Neutral oxygen in an interstitial position (O(i)) in Ga6AlAsSb6 (R3m) (supercell size: 42 atoms) was studied in EV93, where its density of states within about 0.4 eV of the Fermi energy equals 0.127 states/eV per atom.

Within LDA, the Mg2ZnN2(100) surface (I4/mmm) (slab thickness = 9.4 Å) is found to have a workfunction of 3.8 eV.

Within PBEsol, Bi3Sb5P6Se2 (Cm) is found to have a formation energy of 0.0 eV/atom.

Within PET-OMat-S+D3(BJ) (machine-learned potential), barium zincate (P3121) is found to have a bulk modulus B0 of 87 GPa.

SrTeF6 (C2/m) was studied in PBEsol, where its bulk modulus B0 equals 15 GPa.

Within HSE06, Hf7Nb12Mo2W7C21 (P1) (close pair) (remark: doubtful: it includes the strain energy of another functional's geometry) is found to have an E_int of the pair (< 0 for attraction) of 0.044 eV.

The (110) surface of MgRhNiIn (F-43m) (6.6 Å film) was studied in vdW-DF3-opt1 (remark: doubtful: it includes the strain energy of another functional's geometry), where its E_surf equals 1.5 J/m².

Within SG4, the Cs2LiSb(010) surface (Cmcm) (slab thickness = 13.1 Å) (remark: doubtful: it includes the strain energy of another functional's geometry) is found to have an E_surf of 0.4 J/m².

Within PET-OMat-S (machine-learned potential), Co7Pt (Fm-3m) is found to have a Voigt–Reuss–Hill shear modulus of 94.13 GPa, a VRH Young's modulus of 239.1 GPa, a C11 of 245.9 GPa, a C12 of 136.9 GPa, a C44 of 135.7 GPa and a largest normal-mode wavenumber at the simulation cell's Brillouin-zone center of 263.9 cm-1.

Be2Pr2GeO7 (P-421m) was studied in PBEsol+U+SOC (remark: not the ground state), where its calculated band gap equals 4.0 eV.

the FeCo8(100) surface (I4/mmm) (slab thickness = 7.4 Å) was studied in r²SCAN, where its net spin moment equals 1.9 μB per atom.

NbSe2 (P63/mmc) was studied in vdW-DF3-opt2, where its density of states within about 0.4 eV of the Fermi energy equals 0.620 states/eV per atom.

Within r²SCAN, cobalt replacing germanium (Co(Ge)) in Y5Ge3 (P63/mcm) (16.7% Co doping) is found to have a lattice parameter a of 8.396 Å, a lattice constant c of 6.517 Å, a ⟨d⟩ from the doped site to its 11 NNs of 3.190 Å and a lattice volume change on a per-atom basis of -1.030 %.

Within r²SCAN, Rh4Zn3Sb (I4/mmm) is found to have a calculated band gap of 0.0 eV.

the Co2NiAl(11-20) surface (R3m) (slab thickness = 5.1 Å) was studied in r²SCAN, where its net spin moment equals 1.0 μB per atom.

Within Stillinger-Weber (force field), ordered Cd0.75Hg0.25S (Pm) is found to have a V/N of 25 Å³/atom.